## manganese ruthenium gallium antimonide Mn₃RuGaSb₅ (P3m1)
r2SCAN+rVV10 results
density: 7.09 g/cm³
energy above competing phases: 54 meV/atom
cohesive energy: 3.62 eV/atom
states at Fermi level: 0.33 per eV per atom

## K₂MgSn intermetallic (P6₃/mmc)
r2SCAN results
density: 2.52 g/cm³
energy above competing phases: 12 meV/atom
cohesive energy: 1.90 eV/atom